Zn3CdS4 [P63mc] / Stillinger-Weber (force field) / alloy formation enthalpy from the P63mc parent compounds CdS and ZnS: 8.341 meV atom⁻¹